Formula, Symmetry, System, Method, Result
CNAS (Ca3Al3NbSi2O14), -, Mg on the Al site (MgAl), r2SCAN with HSE06 band edges, N_unpaired (q = +3) 0.00; N_unpaired (q = 0) 1; N_unpaired (q = -1) 0.00
TiSe3 (titanium triselenide), "P21/m, No. 11", "(100) face, Se-terminated, with Se and Ti beneath, from the bulk band edges", HSE06, ionization energy 4.9 eV